Computed values

formula	system	theory	Hirshfeld spin population on the siloxo ligand
gaseous HfCl3(OSiH3)⁻	doublet, anion of: trichloro(siloxo)hafnium	ωB97X-D3(BJ)	0.04